Computed values

Q: What does RPBE//r2SCAN+rVV10 give for tetragonal SrTiO3(001) (TiO2 termination), clean at the outset, carrying 5.0 adsorbed HF per nm² (1.21 nm² surface cell) (remark: a rebuilt layer, which a real surface needn't reach)?
A: The ΔE_vac vs. the unmodified surface (referenced to the potential deep in the slab) is 0.40 eV.